First-principles data

According to HSE06, a Si dangling bond (backed by three C) near the interface of SiO2 on the polar faces of 4H-SiC (0.8 Å into the 4H-SiC from interface 1, the Si face, (0001), of 4H-SiC against SiO2) (remark: one site in one model; this method missed its lab check) has an isotropic Si-29 hyperfine coupling of the atom with the most spin (charge state 0) of -623.7 MHz.